With r2SCAN meta-GGA, we obtain for Cd2Sn2P3Sb in C2, #5 a calculated smallest direct gap of 0.427 eV.
With DFT-LDA, we obtain for SnHg2ZnTe4 in P3m1 (remark: doubtful: the gap is so narrow that the bands may be crossed or inverted) a calculated smallest direct gap of 0.057 eV.